Computed values

* surface reaction HCOOH_ads → CHOH_ads + O_ads on single-crystal Ir(111): rev-vdW-DF2 oxygen-carbon distance in the activated complex (bond being broken) 2.01 Å, absolute value of the transition-state imaginary frequency, frozen slab 332 cm⁻¹, net Bader charge on the adsorbate in the activated complex -0.52 e, ZPE(TS) − ZPE(reactant state) -0.04 eV
* step c-[CH(O)CHCH2CH2CHCH](ad) → chd(ad) + O(ad) on the (211) facet of Rh, chd: 1,3-cyclohexadiene: rev-vdW-DF2 oxygen-carbon distance in the activated complex (bond being broken) 1.89 Å, absolute value of the transition-state imaginary frequency, frozen slab 318 cm⁻¹, net Bader charge on the adsorbate in the activated complex -0.65 e, ZPE(TS) − ZPE(reactant state) 0.00 eV